Calculated properties

## BaRuO4F in P-1
r2SCAN results
net magnetization: 0.00 μ_B/atom

## CaCo2SiP in I4mm
r2SCAN results
Re εr at 633 nm wavelength: 0.54

## Au2NpBr6 in C2/c
r2SCAN+rVV10 results
centre of gravity of the occupied Br 4p states with respect to the top of the valence band: -2.80 eV

## Pt2Ge3(100) grown on AlN(10-10)
r2SCAN+rVV10 results
interface dipole: 0.28 eV